DFT results

We ran PBEsol on HSE06 geometries on Ge on Al's site next to interstitial N in wurtzite AlN (P63mc) (charge -1, spin 1/2, about Cs symmetry, nucleus: Al with 4 N at 1.87 to 1.89 Å, 3.21 Å from the atom with the most spin, mean of 2 alike) (remark: this charge is never the stable one; the isotropic part lacks core polarization) and found that its isotropic hyperfine parameter a for ²⁷Al is 11.9 MHz and its ²⁷Al anisotropic hyperfine constant b (A∥ = a + 2b) is 1.34 MHz. We ran DD-PBE0 on HSE06 geometries on a complex of C at the O position and Mg at the Al position in sapphire (Al2O3) (charge -1, spin 1, about C1 symmetry, nucleus: Al with 5 O at 1.85 to 2.00 Å and 1 C at 1.93 Å, 1.93 Å from the atom with the most spin) (remark: the isotropic part lacks core polarization) and found that its isotropic hyperfine parameter a for ²⁷Al is 26.0 MHz and its ²⁷Al anisotropic hyperfine constant b (A∥ = a + 2b) is 5.21 MHz.